Computed values

formula	space group	system	method	remark	result
cubic AlP	-	Ru_Al, q = +1, defect density 1×10²⁰ cm⁻³, without phonon-carrier scattering	PBEsol (partly with r2SCAN force constants) + T-matrix and Boltzmann transport	the same calculation in r2SCAN missed its lab check on dopants that give free carriers; the defect's scattering is probably a little low	average defect scattering rate of 1 THz phonons from the force-constant difference alone 0.011 ns⁻¹; average defect scattering rate of 1.5 THz phonons from the force-constant difference alone 0.083 ns⁻¹; average defect scattering rate of 2 THz phonons from the force-constant difference alone 0.56 ns⁻¹; average defect scattering rate of 3 THz phonons from the force-constant difference alone 12 ns⁻¹; average defect scattering rate of 4 THz phonons from the force-constant difference alone 30 ns⁻¹; average defect scattering rate of 6 THz phonons from the force-constant difference alone 38 ns⁻¹
monoclinic HfO2	P21/c	La on Hf's site next to interstitial Cu, net spin 1 μB at charge +1 and 0 μB at charge 0	HISS	one vibration describes it poorly; such values missed their lab check	electron–phonon coupling strength (Huang–Rhys factor) in charge state +1, from the geometry of charge state 0 74; effective vibrational energy ħΩ of the charge +1 state along the +1/0 configuration coordinate 24 meV; electron–phonon coupling strength (Huang–Rhys factor) in charge state 0, from the geometry of charge state +1 72; effective vibrational energy ħΩ of the charge 0 state along the +1/0 configuration coordinate 18 meV; PL band width W(0 K) for electron capture by the +1 state 0.45 eV